{"formula": "intermetallic Zn5Al", "sg": "P4/mmm", "xc": "r2SCAN meta-GGA", "nearest-neighbour Zn–Zn distance [Å]": 2.71, "nearest-neighbour Al–Al distance [Å]": 2.76}
{"formula": "CaPt2GeSi", "sg": "P4/nmm", "xc": "r2SCAN meta-GGA", "Pt–Si nearest-neighbor distance [Å]": 2.36, "Pt–Ge nearest-neighbor distance [Å]": 2.54, "Ca–Pt nearest-neighbor distance [Å]": 3.20}